Calculated properties

Q: What does ωB97M-V//ωB97X-D3(BJ) give for the gas-phase dissociation SiMe2(OiPr)⁻ → SiMe(OiPr)⁻ + CH3 (remark: not checked against measurements)?
A: The dissociation energy D_0 is 3.14 eV.

Q: What does ωB97M-V//ωB97X-D3(BJ) give for the gas-phase dissociation SiH(NEt2)2⁺ → SiH(NEt2) + NEt2⁺ (rearranged) (remark: not checked against measurements)?
A: The dissociation energy D_0 is 2.04 eV.

Task: estimate the ωB97M-V//ωB97X-D3(BJ) result for the gas-phase dissociation ZrF4(PMe3)⁺ → ZrF4⁺ + PMe3 (remark: not checked against measurements).
Answer: dissociation energy D_0 6.19 eV

Task: estimate the ωB97M-V//ωB97X-D3(BJ) result for the fragmentation of gaseous HfHF3⁺ to HfHF2⁺ and a neutral F atom (remark: not checked against measurements).
Answer: dissociation energy D_0 3.63 eV

Task: estimate the ωB97M-V//ωB97X-D3(BJ) result for the dissociation of TaO2H⁻ into Ta(O)H⁻ and O in the gas phase (remark: not checked against measurements).
Answer: dissociation energy D_0 8.01 eV

Task: estimate the ωB97M-V//ωB97X-D3(BJ) result for SH elimination from gaseous TeH(SH)⁺ yielding TeH⁺ (remark: not checked against measurements).
Answer: dissociation energy D_0 2.72 eV

Task: estimate the ωB97M-V//ωB97X-D3(BJ) result for the gas-phase dissociation Hf(NMe2)(OH)⁻ → Hf(NMe2) + OH⁻ (remark: not checked against measurements).
Answer: dissociation energy D_0 3.96 eV

Q: What does ωB97M-V//ωB97X-D3(BJ) give for the gas-phase dissociation Se(NMe2)(OH)⁻ → Se(NMe2)⁻ + OH (remark: not checked against measurements)?
A: The dissociation energy D_0 is 1.38 eV.